At the DFT-LDA level, Co5Pt3Pd2 (space group No. 123) shows a density of electronic states g(E) within roughly 0.4 eV on either side of the Fermi level of 1.217 states/eV per atom, a spin polarisation near the Fermi level of -61.70 % and a highest spin moment of any atom of 1.911 Bohr magnetons.
According to MS0, zirconium replacing indium in φ-AgIn2 (substitution level 1/16) has a density of electronic states g(E) within roughly 0.4 eV on either side of the Fermi level of 0.419 states/eV per atom.
According to MS-B86bl, Sc4IrZn3 (space group No. 123) has a density of electronic states g(E) within roughly 0.4 eV on either side of the Fermi level of 0.586 states/eV per atom.
According to HSE06 hybrid DFT, copper replacing hafnium in B1 HfN (substitution level 1/27) (remark: doubtful) has a density of electronic states g(E) within roughly 0.4 eV on either side of the Fermi level of 0.214 states/eV per atom.
At the OFR2 level, Sn substituting for Pd in B2 PdAl (space group Pm-3m) (3.12% Sn) shows a density of electronic states g(E) within roughly 0.4 eV on either side of the Fermi level of 0.311 states/eV per atom.
At the HSE06 hybrid DFT level, the neutral copper self-interstitial in Sr2Cu4ZnSi3 (space group No. 115) (30-atom supercell) shows a density of electronic states g(E) within roughly 0.4 eV on either side of the Fermi level of 0.309 states/eV per atom.
At the r²SCAN+rVV10 level, Sn substituting for Al in CoAlF6 (space group R-3) (1 in 4) (remark: doubtful: the run may have ended in a false, metastable or unconverged electronic or spin state) shows a density of electronic states g(E) within roughly 0.4 eV on either side of the Fermi level of 0.224 states/eV per atom, a spin polarisation near the Fermi level of -100 %, a net spin magnetisation per cell of 15 Bohr magnetons and a highest spin moment of any atom of 3.150 Bohr magnetons.
According to r2SCAN meta-GGA, a neutral missing aluminum atom in V3Mn2Al2 (space group No. 166) (28-atom supercell) (remark: doubtful) has a density of electronic states g(E) within roughly 0.4 eV on either side of the Fermi level of 0.620 states/eV per atom and a highest spin moment of any atom of 3.159 Bohr magnetons.
According to SOGGA, niobium replacing scandium in YScRhNi (space group No. 216) (substitution level 1/8) has a density of electronic states g(E) within roughly 0.4 eV on either side of the Fermi level of 0.691 states/eV per atom.
At the DFT-LDA level, Al substituting for Pt in A15 V3Pt (space group Pm-3n) (25% Al) shows a density of electronic states g(E) within roughly 0.4 eV on either side of the Fermi level of 1.040 states/eV per atom.
At the HSE06 hybrid DFT level, a neutral tantalum-on-europium antisite in EuTa2O6 (space group No. 123) (36-atom supercell) shows a density of electronic states g(E) within roughly 0.4 eV on either side of the Fermi level of 0.091 states/eV per atom, a spin polarisation near the Fermi level of -31.14 %, a net spin magnetisation per cell of 22.02 Bohr magnetons and a highest spin moment of any atom of 6.833 Bohr magnetons.
At the DFT (PBEsol) level, Hf4AuS8 (space group No. 216) shows a density of electronic states g(E) within roughly 0.4 eV on either side of the Fermi level of 0.287 states/eV per atom, a G_H of 24.65 GPa, a modulus of elasticity (Hill average) of 66.25 GPa, an elastic stiffness constant C11 of 92.61 GPa, an elastic stiffness constant C12 of 59.65 GPa and an elastic stiffness constant C44 of 32.30 GPa.